α-cristobalite SiO2(101) surface with 4.9 single silanol groups per nm², C atom (in C12H16HfN; bonded to 3 C and Hf; one of 2 alike) of the adsorbed product of the step O-Hf(MeCp)2(OMe)* + NH3 → O-Hf(MeCp)2(NH2)* + MeOH (earlier: Hf(MeCp)2Me(OMe) binds at O-H and loses Me as CH4), surface concentration Γ = 0.61 nm⁻² by r²SCAN ΔSCF on r²SCAN+rVV10 geometries (remark: its lab check passed, but had no case like this; the product may have lower forms) → C 1s XPS peak position on a binding-energy scale zeroed at the adsorbate-free surface's vacuum level and calibrated with one measured line 290.45 eV